Calculated properties

formula  symmetry  system  functional  remark  calculated energy gap [eV]
PdB2O4  C2/c  lattice parameters set to ZnB2O4 values  HSE06  doubtful  1.2
AlBN2  Pmn21  -  PBEsol  -  4.0
BeZn2Se3 (beryllium zinc selenide)  P3m1  lattice parameters set to BeZn2S3 values  AK13  -  3.5
Pd4ZnCuAl2 intermetallic  Cmmm  -  HSEsol  -  0.0
Ga4BSb5  I-4m2  -  HSEsol  -  0.5
Pb4SSe2Te  P2/m  +1.6% biaxial strain in the (001) plane  HISS+SOC  doubtful: the gap is so narrow that the bands may be crossed or inverted  0.1
Al2BiSbTe4  P2/m  on the lattice of Al2BiAsTe4  HSE06  -  0.0
Al2BP3  I-4m2  +4.5% shear deformation between [001] and [110]  HSE06  -  1.5